Calculations on CoNiCl6 (space group R-3m) with MACE-MPA-0 (machine-learned potential) (remark: doubtful: it includes the strain energy of another functional's geometry) yield an energy relative to the P-31m order of -2.508 meV/atom.